Computed values

crystal	symmetry	case	method	remark	result
an isolated pair of neutral H and In atoms	-	lowest electronic state found, relative to the separate atoms	scalar-relativistic Hartree-Fock	not checked against measurements	interaction energy (0.05 Å apart) 9181.5 eV; interaction energy (0.07 Å apart) 5733.8 eV; interaction energy (0.1 Å apart) 3333.4 eV; interaction energy (0.125 Å apart) 2303.3 eV; interaction energy (0.15 Å apart) 1675.6 eV; interaction energy (0.2 Å apart) 994.2 eV
the gas-phase dissociation TaCl3(OEt)⁻ → TaCl3 + OEt⁻	-	-	ωB97M-V//ωB97X-D3(BJ)	not checked against measurements; spin-contaminated; a ground state's spin is unsure	dissociation energy at 0 K 4.48 eV
zinc-blende InP	F-43m	H on P's site, neutral, H relaxed off the site, like an interstitial beside a vacancy, 1e20 defects/cm³	r2SCAN + T-matrix and Boltzmann transport	this method missed its lab check	reduction of the lattice thermal conductivity at 300 K 73 %; added thermal resistivity at 300 K 41 m K/kW
Zn(acac) adsorbed on Ir(111)	-	acac: acetylacetonate	optB88-vdW//rev-vdW-DF2	the same calculation in rev-vdW-DF2 missed its lab check	formation energy (against Zn(s), CH4(g), H2O(g) and H2(g)) 3.23 eV